TiPdNiGa (F-43m) by LAK → calculated band gap 0.00 eV
CsGeSb (P63mc, no. 186) by r2SCAN0 → calculated band gap 1.11 eV
C20H14N2 (P-1) by DD-RSH-CAM → calculated band gap 3.90 eV
CrCoNi6 (I4/mmm, no. 139) by GGA-PBEsol → calculated band gap 0.00 eV
Hg2Zn2STe3 (Pmmm, no. 47), on the lattice of Hg2Sn2STe3 by HSE → calculated band gap 0.00 eV
Be4ZnS5 (I-4m2) by SCAN0 → calculated band gap 4.95 eV
HfPd6Al (Cmmm, no. 65), P4/mmm order by BLYP → calculated band gap 0.00 eV
Ag7Cu (I4/mmm, no. 139) by HSE → calculated band gap 0.00 eV